Calculated properties

Formula & Space group & System & Theory & Optical permittivity ε$_{opt}$ & experimental value \\
\hline
Ba$_{2}$ZnSi$_{2}$O$_{7}$ & C2/c & - & HSE06+D3 & 2.91 & - \\
wurtzite CdSe & - & - & revPBE+D3 & 7.15 & electronic permittivity 5.8 (optical dielectric constant) \\
ordered scheelite-type Bi$_{3}$FeMo$_{2}$O$_{12}$ & - & - & PBE0 & 4.90 & - \\
orthorhombic perovskite SmScO$_{3}$ & - & - & r²SCAN & 4.47 & - \\
K$_{2}$Mo$_{2}$O$_{7}$ & P$\bar{1}$ & - & r2SCAN+D3 & 3.22 & - \\
BaYb2CuO5 & Pnma & - & B3LYP & 4.30 & - \\
Bi$_{2}$Mo$_{3}$O$_{12}$ & P2$_{1}$/c & - & B3LYP & 4.31 & - \\
Y$_{3}$Fe$_{5}$O$_{12}$ & Ia$\bar{3}$d & at the HSE06-D3 geometry & HSE & 4.62 & electronic permittivity 5 (garnet, approximate value) \\